First-principles data

With DFT-PBEsol, we obtain for AuMnSb (space group P4/nmm) (remark: not the ground state; without LO-TO splitting) a maximum zone-center phonon frequency (no LO-TO splitting) of 224 1/cm.
With DFT-PBEsol, we obtain for KTlTeSe₄ (space group Cm) (+2.4% biaxial (001) strain at constant perpendicular cell length) (remark: without LO-TO splitting) a maximum zone-center phonon frequency (no LO-TO splitting) of 234 1/cm.
Calculations on Na₃HF₂ (space group P-3m1) with DFT-PBEsol (remark: without LO-TO splitting) yield a maximum zone-center phonon frequency (no LO-TO splitting) of 871 1/cm.
Calculations on sodium zinc antimonide (NaZnSb) (space group P-6m2) with DFT-PBEsol (remark: without LO-TO splitting) yield a maximum zone-center phonon frequency (no LO-TO splitting) of 225 1/cm.
Calculations on cobalt monoboride (CoB) (space group Pnma) (under biaxial strain of +3% in the (010) plane) with MACE-MPA-0 (machine-learned potential) (remark: without LO-TO splitting) yield a maximum zone-center phonon frequency (no LO-TO splitting) of 711 1/cm.
With Stillinger-Weber (force field), we obtain for Cd₄SSe₃ (space group Pm) (+1.6% biaxial (001) strain at constant perpendicular cell length) (remark: without LO-TO splitting) a maximum zone-center phonon frequency (no LO-TO splitting) of 346 1/cm.
Calculations on LaAgSi (space group I4₁md) (+2.4% biaxial (001) strain at constant perpendicular cell length) with PET-MAD-S 1.6 (machine-learned potential) (remark: without LO-TO splitting) yield a maximum zone-center phonon frequency (no LO-TO splitting) of 275 1/cm.
With DFT-r2SCAN, we obtain for Be₂Zn₃SSe₄ (space group R3m) (remark: without LO-TO splitting) a maximum zone-center phonon frequency (no LO-TO splitting) of 549 1/cm.
With DFT-r2SCAN, we obtain for IrCoNi2Si2 (space group P4mm) (remark: without LO-TO splitting) a maximum zone-center phonon frequency (no LO-TO splitting) of 480 1/cm.
Calculations on Sc₃In₃AlN₇ (space group R3m) with MACE-MPA-0 (machine-learned potential) (remark: without LO-TO splitting) yield a maximum zone-center phonon frequency (no LO-TO splitting) of 599 1/cm.
Calculations on Ga₄PAs₂Sb (space group P-4m2) with DFT-r2SCAN (remark: without LO-TO splitting) yield a maximum zone-center phonon frequency (no LO-TO splitting) of 344 1/cm.
With DFT-HSE06, we obtain for ZrMo₃N₂ (space group Amm2) (remark: without LO-TO splitting) a maximum zone-center phonon frequency (no LO-TO splitting) of 705 1/cm.
With DFT-HSE06, we obtain for CdY₂Ag (space group P4/mmm) (under biaxial strain of +1.2% in the (001) plane) (remark: without LO-TO splitting) a maximum zone-center phonon frequency (no LO-TO splitting) of 148 1/cm.
Calculations on Mg₄YSc₃Ir₂ (space group Amm2) (-2.25% biaxial (010) strain at constant perpendicular cell length) with DFT-r2SCAN (remark: without LO-TO splitting) yield a maximum zone-center phonon frequency (no LO-TO splitting) of 288 1/cm.
With DFT-r2SCAN, we obtain for LaScNi₂Sn₂ (space group P-3m1) (remark: without LO-TO splitting) a maximum zone-center phonon frequency (no LO-TO splitting) of 228 1/cm.
Calculations on Ge₄S₂SeTe (space group P4mm) with DFT (LDA) (remark: without LO-TO splitting) yield a maximum zone-center phonon frequency (no LO-TO splitting) of 258 1/cm.
Calculations on Mn₂PtPd (space group P4/mmm) with SevenNet-0 (machine-learned potential) (remark: not the ground state; without LO-TO splitting) yield a maximum zone-center phonon frequency (no LO-TO splitting) of 202 1/cm.
With DFT-r2SCAN, we obtain for La₂YScO₆ (space group P1) (remark: without LO-TO splitting) a maximum zone-center phonon frequency (no LO-TO splitting) of 592 1/cm.
Calculations on Ge3Si5 (space group R3m) (-0.8% uniaxial strain along [0001]) with DFT-PBEsol (remark: without LO-TO splitting) yield a maximum zone-center phonon frequency (no LO-TO splitting) of 488 1/cm.
Calculations on Al₄S₄TeSe (space group Cm) (under biaxial strain of -4.5% in the (100) plane) with r2SCAN+D3(BJ) (remark: without LO-TO splitting) yield a maximum zone-center phonon frequency (no LO-TO splitting) of 544 1/cm.
Calculations on Fe₄HfSi₃ (space group P4/mmm) (under biaxial strain of -1% in the (001) plane) with MACE-MPA-0 (machine-learned potential) (remark: without LO-TO splitting) yield a maximum zone-center phonon frequency (no LO-TO splitting) of 340 1/cm.
Calculations on Bi₂S₂Te (space group C2/m) with rev-vdW-DF2 (remark: without LO-TO splitting) yield a maximum zone-center phonon frequency (no LO-TO splitting) of 232 1/cm.
Calculations on Ba₂LaRuO₆ (space group R-3) (+1% uniaxial strain parallel to [0001]) with DFT-PBEsol (remark: not the ground state; without LO-TO splitting) yield a maximum zone-center phonon frequency (no LO-TO splitting) of 730 1/cm.
Calculations on SiSn (space group P-6m2) (at 1 GPa) with DFT-PBEsol (remark: without LO-TO splitting) yield a maximum zone-center phonon frequency (no LO-TO splitting) of 445 1/cm.